compound  space group  system  experiment  theory  remark  surface energy per unit area [J/m2]
ordered Ga0.4Al0.6P0.4As0.6 (100)  No. 44  5.9 Å thin film  -  PBEsol  -  0.9
WC-type TaN (11-20)  -  7.3 Å thin film  -  PET-OMAD-S (machine-learned potential)  -  3.1
CoPt2Cu  Pmmm  (110) surface, 8.6 Å film  -  PBEsol  -  1.9
cubic ZnTe (110)  -  13.1 Å thin film  surface energy = 0.56 J/m² ((110) face, fracture energy, fracture experiments)  PET-OMat-S (machine-learned potential)  -  0.2
GaAl2N3 (11-20)  No. 164  8.7 Å thin film  -  PBEsol+D3  doubtful: it includes the strain energy of another functional's geometry  3.3
A-type Y2O3 (11-20)  -  9.2 Å thin film  Y2O3 (cubic, Ia-3): mean surface energy = 1.66 J/m² (surface enthalpy)  PBE  -  1.4
ZrTiC2  R-3m  (11-20) surface, 9.6 Å film  -  LDA  doubtful: it includes the strain energy of another functional's geometry  3.8
ScGaAl2P4  P4/mmm  (110) surface, 12.9 Å film  -  r2SCAN+rVV10  -  0.8
ordered PtS0.5SeTe0.5 (010)  No. 8  5.7 Å thin film  -  PBE  -  0.8
CaNiZnP2 (100)  No. 119  7.7 Å thin film  -  PBE+rVV10L  doubtful: it includes the strain energy of another functional's geometry  1.0
ordered In0.2Al0.8P0.4As0.6 (11-20)  No. 160  8.0 Å thin film  -  PBE  doubtful: it includes the strain energy of another functional's geometry  0.6
FeCo2Ni  P4/mmm  (110) surface, 6.9 Å film  -  vdW-DF-cx  doubtful: it includes the strain energy of another functional's geometry  2.9
ordered Si1.5Ge0.5C (100)  No. 119  4.9 Å thin film  -  PBE  doubtful: it includes the strain energy of another functional's geometry  1.4
CdI2-type IrTe2 (10-10)  -  3.4 Å thin film  -  PBE  -  0.7
YScN2 (110)  No. 123  4.7 Å thin film  -  PBEsol  -  1.0
Sr4PdPb  Pmn21  (100) surface, 8.0 Å film  -  PBE  -  0.4
NiFe  R-3m  (10-10) surface, 5.0 Å film  -  PBEsol  -  2.6
β-Si3N4 (0001)  -  5.9 Å thin film  Si3N4 (phase not stated): mean surface energy = 1.8 J/m² (clean powder)  PBE  -  2.6
L21 ScCu2In (110)  -  4.5 Å thin film  -  PBE  doubtful: it includes the strain energy of another functional's geometry  1.2
CO2 (0001)  No. 152  7.7 Å thin film  -  PBE  -  -1.1
W3Ge2Si4  C2/m  (001) surface, 13.5 Å film  -  MACE-MPA-0 (machine-learned potential)  -  2.5
hcp Cu  P63/mmc  (10-10) surface, 13.1 Å film  Cu (Fm-3m): mean surface energy = 1.65 J/m²  PBE  doubtful: it includes the strain energy of another functional's geometry  1.8
Pd  Fm-3m  (110) surface, 16.4 Å film  Pd (fcc, Fm-3m): mean surface energy = 2.1 J/m²  PBEsol  -  2.1
ordered Sc0.5Ga0.5N (11-20)  No. 156  10.1 Å thin film  -  PET-OMat-S (machine-learned potential)  -  1.3